Calculated properties

compound  symmetry  case  method  remark  result
m-hafnium oxide  -  Cu-In pair (Cu_i–In_Hf)  HSE06  the host may rearrange around In_Hf–Cu_i(-2); the host may rearrange around In_Hf–Cu_i(-3); some electrons of In_Hf–Cu_i(-3) may be the host's own; a lower state of In_Hf–Cu_i(-3) may be missing  transition level above valence band (-2/-3) 5.33 eV; transition level below conduction band (-2/-3) 0.36 eV
Rh0.25Hf0.75Sn  P2_13  random alloy  r²SCAN  -  mean nearest neighbour distances (Rh–Rh) 3.52 Å; mean nearest neighbour distances (Rh–Hf) 3.40 Å; mean nearest neighbour distances (Rh–Sn) 2.90 Å; mean nearest neighbour distances (Hf–Hf) 3.40 Å; mean nearest neighbour distances (Hf–Sn) 3.01 Å
beta-Sr2CrO4  Pna21  (100) surface, ending in O (out of SrO) over Sr, SrO2, Cr, O, O, Cr, SrO2, O, Sr, SrO, SrO, O, Cr, O, O and CrO, from the bulk band edges  r2SCAN+U  -  ionization potential 3.00 eV
VPt3  Pm-3m  (111) surface, outermost layer VPt3, subsurface VPt3  r²SCAN  -  outer atoms move out from slab middle (V) -0.05 Å; outer atoms move out from slab middle (Pt) -0.02 Å
α-lead dioxide  -  (001) surface, outermost layer O, subsurface Pb  r²SCAN  -  outer atoms move out from slab middle (O) 0.06 Å
C30H28CuN8O6S2  P-1  (010) surface, ending in 2 H over 2 C, from the bulk band edges  r2SCAN+rVV10  -  ionization potential 5.84 eV
ZnSc2S4  Fd-3m  Zn on S's site  DD-RSH-CAM  -  transition level above valence band (+2/+1) 1.96 eV; transition level below conduction band (+2/+1) 0.07 eV; transition level above valence band (+1/0) 2.01 eV; transition level below conduction band (+1/0) 0.02 eV
iridium tetrafluoride  Fdd2  (001) surface, outermost layer IrF2, subsurface 2 F, from the bulk band edges  r²SCAN  -  electron affinity 6.50 eV
lithium orthoborate  P2_1/c  H interstitial, growth conditions most conducive to defect formation  r2SCAN with HSE06 band edges  -  formation energy with Fermi level at valence band top (charge +1) -1.35 eV; formation energy with Fermi level at valence band top (charge 0) 3.59 eV; formation energy with Fermi level at valence band top (charge -1) 6.62 eV
Ti2Ir  I4/mmm  (001) surface, outermost layer half a layer of Ir, subsurface Ti  r²SCAN  -  tensile surface stress averaged over directions 1.8 N/m
InGeO3  P-31m  -  r2SCAN with HSE06 band edges  -  p type limit above valence band 1.40 eV; n type limit below conduction band -0.86 eV
Ag3TaTe2Se2  Cmm2  (001) surface, outermost layer half a layer of Ag, subsurface 2 Te, from the bulk band edges  r2SCAN+rVV10  -  electron affinity 3.04 eV
C13H10CdFNO5  P-1  (-111) surface, outermost layer O (out of C2O2), subsurface CHO (out of C2H5O2F), CH4OF (out of C2H5O2F), C2O (out of C2O2) and 2 C, from the bulk band edges  HSE06  -  electron affinity 3.30 eV
Zn3BeS4  P-43m  (310) surface, outermost layer Zn (out of Zn2S2), subsurface S, Zn2S (out of Zn2S2), S, Be (out of ZnBe) and S, from the bulk band edges  HSE06  -  electron affinity 2.08 eV
L10 MnPd  -  (100) surface, outermost layer Pd, subsurface Mn and, on the other side, outermost layer Mn, subsurface Pd  r²SCAN  -  mean surface energy 1.92 J/m²; mean tensile surface stress averaged over directions 1.1 N/m
Al0.938Ti0.062N  P6_3mc  random alloy  r²SCAN  -  volume 10.5 Å³ per atom
Cu2CdSnSe3S  Cm  Al substitutional on Sn, growth conditions most conducive to defect formation  r2SCAN with HSE06 band edges  -  formation energy with Fermi level in mid gap 0.79 eV
barium calcium tungstate  I4/m  Ca monovacancy  r2SCAN with HSE06 band edges  -  unpaired electrons (charge +4) 0.00; unpaired electrons (charge +3) 1; unpaired electrons (charge -2) 0.00
Ba13Sn8Si6As22  I-42m  Ba-on-Sn antisite defect, growth conditions most conducive to defect formation  r2SCAN+rVV10 with HSE06 band edges  -  formation energy with Fermi level at valence band top (charge +2) 1.36 eV; formation energy with Fermi level at valence band top (charge 0) 0.93 eV
Ba3SrZn2W2O12  R3m  Li on Sr's site, in the growth that favours it most  r2SCAN with HSE06 band edges  further charges may be stable  formation energy with Fermi level at valence band top (charge +1) 2.01 eV; formation energy with Fermi level at valence band top (charge -1) 3.59 eV
petedunnite (CaZnSi2O6)  -  Al substitutional on Si  r2SCAN with HSE06 band edges  -  zero phonon line (electron capture at charge 0) 4.45 eV; relaxation energy (electron capture at charge 0) 1.18 eV; mean phonon energy (electron capture at charge 0) 68 meV; lower bound on the Huang Rhys factor (electron capture at charge 0) 17.3; classical barrier to nonradiative capture (electron capture at charge 0) 2.28 eV; emission peak if radiative (electron capture at charge 0) 3.27 eV
ytterbium rhodium silicide  I4/mmm  -  r²SCAN  -  formation energy -1.12 eV per atom
Mg3HgS4  Pmn2_1  Mg monovacancy, 4b site (0.25, 0.67, 0.0)  r2SCAN with HSE06 band edges  further charges may be stable  transition level above valence band (+3/+2) 0.32 eV; transition level below conduction band (+3/+2) 2.90 eV; transition level above valence band (-1/-2) 1.76 eV; transition level below conduction band (-1/-2) 1.46 eV
CdZn4Te4Se  Imm2  F on Se's site  r2SCAN+rVV10 with HSE06 band edges  -  transition level above valence band (+1/-1) 1.13 eV; transition level below conduction band (+1/-1) 0.90 eV